Simulation summary

Calculations on the Ni-Au compound Ni<sub>3</sub>Au<sub>5</sub> [P4mm, No. 99] with DFT (PBEsol) (remark: doubtful) yield an electronic density of states near the Fermi level (within about 0.2 eV) of 0.829 states/eV per atom and a spin polarisation in the vicinity of the Fermi level of -33.59 %.